{"formula": "divacancy formed by removing two adjacent Te atoms from the same plane of a free-standing GaTe monolayer", "xc": "HSE06", "remark": "the same atoms are lower as another defect; a charge is only barely stable; such values missed their lab check", "transition level above valence band (+2/+1) [eV]": 0.05, "transition level below conduction band (+2/+1) [eV]": 2.12, "transition level relative to the vacuum level (+2/+1) [eV]": -5.68}
{"formula": "Bi_In in free-standing monolayer InSe", "xc": "rev-vdW-DF2", "remark": "such values missed their lab check", "transition level above valence band (+2/+1) [eV]": -0.36, "transition level below conduction band (+2/+1) [eV]": 1.82, "transition level relative to the vacuum level (+2/+1) [eV]": -6.52, "transition level above valence band (+1/0) [eV]": 0.16, "transition level below conduction band (+1/0) [eV]": 1.30, "transition level relative to the vacuum level (+1/0) [eV]": -5.99}